Computed values

Crystal; Symmetry; Case; lab value; Method; Result
monoclinic AlGa3In2P6; Cm; under 9 GPa; -; r²SCAN; "unit cell dimension a 18.99 Å; cell length b 3.514 Å; lattice constant c 6.805 Å; theoretical density 4.890 g/cm³; mean nearest-neighbor separation 2.351 Å; minimum first-shell distance around Al 2.335 Å"
orthorhombic GeN2Zn; Ima2; -; -; r²SCAN; "unit cell dimension a 5.525 Å; cell length b 7.408 Å; lattice constant c 5.264 Å; theoretical density 5.118 g/cm³; mean nearest-neighbor separation 1.857 Å; minimum first-shell distance around Zn 1.929 Å"
Ga4Se3S; P3m1; -; -; PBE+D3(BJ); "unit cell dimension a 3.726 Å; lattice constant c 15.80 Å; theoretical density 4.788 g/cm³; mean nearest-neighbor separation 2.436 Å"
hexagonal diamond Si; P63/mmc; -1.5% biaxial strain in the (0001) plane; "unstrained Si (cubic, Fd-3m): density 2300 kg/m³; unstrained Si (δ-Si, α-La type, P63/mmc): a = 3.8, c = 6.28 Å (decompressed from β-Si)"; PBEsol; "unit cell dimension a 3.769 Å; lattice constant c 6.363 Å; theoretical density 2.384 g/cm³; mean nearest-neighbor separation 2.326 Å; minimum first-shell distance around Si 2.326 Å; d_max from Si to its first coordination shell 2.361 Å"
orthorhombic Nb2W3; Fmmm; -; -; r²SCAN; "unit cell dimension a 3.208 Å; cell length b 4.530 Å; lattice constant c 22.83 Å; theoretical density 14.76 g/cm³; mean nearest-neighbor separation 2.750 Å"
Co4Ge7Si; C2; +0.75% uniaxial strain along [100]; -; PBE; "unit cell dimension a 10.92 Å; cell length b 5.629 Å; lattice constant c 5.629 Å; theoretical density 7.412 g/cm³; mean nearest-neighbor separation 2.444 Å; minimum first-shell distance around Si 2.422 Å"
orthorhombic Co3Ir3MoTa; Amm2; +0.75% (010) biaxial strain; -; PBEsol; "unit cell dimension a 4.293 Å; cell length b 5.341 Å; lattice constant c 9.221 Å; theoretical density 16.18 g/cm³; mean nearest-neighbor separation 2.568 Å; minimum first-shell distance around Co 2.506 Å"
W2MoGe3Si3; I4mm; +2% biaxial strain in the (001) plane; -; r²SCAN; "unit cell dimension a 3.332 Å; lattice constant c 23.84 Å; theoretical density 9.609 g/cm³; mean nearest-neighbor separation 2.599 Å; minimum first-shell distance around W 2.580 Å; d_max from W to its first coordination shell 2.789 Å"